Computed values

initially bare wurtzite ZnO(10-10), after adsorbing 4.5 HCl per nm², removal of one surface atom as ZnCl2(g), 1.34 nm² cell | RPBE//r²SCAN+rVV10 (remark: not checked against measurements; an upper bound) | lowest removal energy found among the sites, with any ligands supplied by the surface 1.85 eV
initially bare TiN(100) after replacing 8.4 N per nm² with O, removal of one surface atom as NO(g), cell area 0.71 nm² | rev-vdW-DF2//r²SCAN+rVV10 (remark: not checked against measurements; an upper bound) | lowest removal energy found among the sites, with any ligands supplied by the surface 9.46 eV
Si(111)(2×2) + 10.4 H/nm², adsorbed on the bare adatom–rest-atom surface, removal of one surface atom as SiH2(g), cell area 1.53 nm² | RPBE//r²SCAN+rVV10 (remark: not checked against measurements; a rebuilt layer, which a real surface needn't reach; an upper bound) | lowest removal energy found among the sites, with any ligands supplied by the surface 2.44 eV
(101)-oriented α-cristobalite SiO2 with a starting surface fluorine density of 4.9 atoms/nm² and HF then adsorbed to 4.9 molecules/nm², removal of one surface atom as SiF4(g), cell area 1.63 nm² | r²SCAN+rVV10 (remark: not checked against measurements; a rebuilt layer, which a real surface needn't reach; an upper bound) | lowest removal energy found among the sites, with any ligands supplied by the surface 2.72 eV
initially clean Ge(100)-p(2×2) with buckled dimers after adsorption of 7.8 F atoms per nm², removal of one surface atom as GeF2(g), cell area 1.28 nm² | HSE06//r²SCAN+rVV10 (remark: not checked against measurements; a rebuilt layer, which a real surface needn't reach; an upper bound) | lowest removal energy found among the sites, with any ligands supplied by the surface 1.74 eV
initially bare Si0.5Ge0.5(100), with buckled dimers (p(2×2)), after adsorbing 6.5 HCl per nm², removal of one surface atom as GeH(g), 1.23 nm² cell | RPBE//r²SCAN+rVV10 (remark: not checked against measurements; a rebuilt layer, which a real surface needn't reach; an upper bound; one random arrangement of the alloy) | lowest removal energy found among the sites, with any ligands supplied by the surface 3.57 eV
a-HfO2 surface prepared with 6.7 OH per nm² and then dosed to an uptake of 3.3 HF per nm², removal of one surface atom as H2O(g), cell area 1.20 nm² | HSE06//r²SCAN+rVV10 (remark: not checked against measurements; a rebuilt layer, which a real surface needn't reach; an upper bound; one patch of a glass that a learned potential made) | lowest removal energy found among the sites, with any ligands supplied by the surface 0.65 eV
HCl/MgO(100) (8.5 molecules nm⁻² adsorbed on the clean surface), removal of one surface atom as H2O(g), cell area 1.41 nm² | HSE06//r²SCAN+rVV10 (remark: not checked against measurements; a rebuilt layer, which a real surface needn't reach; an upper bound) | lowest removal energy found among the sites, with any ligands supplied by the surface 1.92 eV
(0001)-oriented α-Al2O3 with 2.9 HCl/nm² adsorbed on a previously adsorbate-free surface, removal of one surface atom as H2O(g), cell area 1.37 nm² | RPBE//r²SCAN+rVV10 (remark: not checked against measurements; an upper bound) | lowest removal energy found among the sites, with any ligands supplied by the surface 1.78 eV
fluorinated bixbyite In2O3(111), with 3.4 bridging F per nm², after replacing 1.1 O per nm² by 2 F each, removal of one surface atom as InF3(g), cell area 1.78 nm² | HSE06//r²SCAN+rVV10 (remark: not checked against measurements; an upper bound) | lowest removal energy found among the sites, with any ligands supplied by the surface 4.72 eV
initially bare diamond(100), with symmetric dimers (2×1), after adsorbing 4.0 O per nm², removal of one surface atom as CO(g), 1.01 nm² cell | RPBE//r²SCAN+rVV10 (remark: not checked against measurements; a rebuilt layer, which a real surface needn't reach; an upper bound; its electronic state is in doubt; r2SCAN+rVV10's magnetism here may be an artefact) | lowest removal energy found among the sites, with any ligands supplied by the surface 1.93 eV
O/Cu(100) with 23.7 O atoms nm⁻² adsorbed on the originally clean surface, removal of one surface atom as Cu(g), cell area 1.01 nm² | rev-vdW-DF2//r²SCAN+rVV10 (remark: not checked against measurements; a rebuilt layer, which a real surface needn't reach; an upper bound; its electronic state is in doubt; r2SCAN+rVV10's magnetism here may be an artefact) | lowest removal energy found among the sites, with any ligands supplied by the surface 3.94 eV
fluorinated β-Ga2O3(010) (rearranged, terminal + bridging F) with 1.5 HF/nm² adsorbed, removal of one surface atom as GaF3(g), cell area 1.37 nm² | r²SCAN+rVV10 (remark: not checked against measurements; a rebuilt layer, which a real surface needn't reach; an upper bound) | lowest removal energy found among the sites, with any ligands supplied by the surface 4.31 eV
F-substituted monolayer MoS2 with 11.5 S atoms per nm² replaced, removal of one surface atom as MoF6(g), cell area 1.40 nm² | rev-vdW-DF2//r²SCAN+rVV10 (remark: not checked against measurements; an upper bound) | lowest removal energy found among the sites, with any ligands supplied by the surface 11.23 eV
clean InP(110) surface after uptake of 8.2 Cl atoms/nm², removal of one surface atom as InCl3(g), cell area 1.47 nm² | HSE06//r²SCAN+rVV10 (remark: not checked against measurements; a rebuilt layer, which a real surface needn't reach; an upper bound) | lowest removal energy found among the sites, with any ligands supplied by the surface 1.70 eV
GaN(0001) with a mixed termination of 75% Ga–OH and 25% Ga–H2O, after F replaces 5.7 × 10¹⁴ OH per cm², removal of one surface atom as GaF3(g), cell area 1.05 nm² | HSE06//r²SCAN+rVV10 (remark: not checked against measurements; an upper bound; the polar slab has an unscreened field; the starting surface has a lower form) | lowest removal energy found among the sites, with any ligands supplied by the surface 6.11 eV